titanium(II) selenide in Pnma, (001)-oriented surface, 12.3 Å film by GGA-PBEsol => surface energy 1.28 J/m²
CuBr2 in C2/m, sheet, 2 layers by PBEsol+D3(BJ) => density of states within about 0.2 eV of the Fermi level 0.675 states/eV per atom
copper cobalt sulfide in I4_1/amd, gallium replacing copper, 1 in 4 by GGA-PBE => density of states within about 0.4 eV of the Fermi level 0.326 states/eV per atom
2H-gallium monosulfide by r2SCAN+rVV10 => theoretical band gap 1.79 eV [experimental value: band gap = 2.5 eV]